First-principles data

compound & case & method & Bader atomic charge of Zr [e] & total Bader charge on the ligands [e] & Δz of the Zr atom (positive outward) [Å] & d_min(Zr–surface) [Å] & Nb(Zr–surface), remaining \\
\hline
β-ZrF₄(100) bearing one additional ZrF₄ unit & added Zr atom (originally bonded to 6 F) carrying 4 H (the surface has 4 F fewer), 1.54 nm^2 surface supercell & r2SCAN+rVV10 & 2.54 & -1.99 & -0.90 & 2.13 & 3 \\